DFT results

| formula | system | method | remark | result |
|---|---|---|---|---|
| uncovered (0001) face of ruthenium | surface Ru atom (bonded to 9 Ru, and to C of the adsorbate; level with the adsorbate-free surface's top heavy atom) beside the adsorbed product of the step aniline → NHPh* + H* (aniline dissociates at a bond to H), adsorption density 0.99 nm⁻² | PBEsol ΔSCF on r²SCAN+rVV10 geometries | its lab check passed, but had no case like this; the product may have lower forms | Ru 3d5/2 BE (vs. E_F, one-point calibration to experiment) 279.77 eV; Ru 3d5/2 core-level shift with respect to the substrate line -0.22 eV |
| clean RuAl(110) | surface Ru atom (bonded to H, 6 Al and 4 Ru; level with the adsorbate-free surface's top heavy atom) beside reacted RuCp2 (split into C10H9Ru (on Al and Ru) and H (on Ru)), adsorption density 1.00 nm⁻² | RPBE ΔSCF on r²SCAN+rVV10 geometries | its lab check passed, but had no case like this; its calibration, in a metal, may not carry over; other products may be lower | Ru 3d5/2 BE (vs. E_F, one-point calibration to experiment) 278.63 eV |